Computed values

trigonal In2FeCo9N3 [P-3m1] by MS-B86bl => E_form 0.0 eV per atom
rhombohedral ZrNb3Os [R3m] by DFT (PBEsol) => E_form -0.2 eV per atom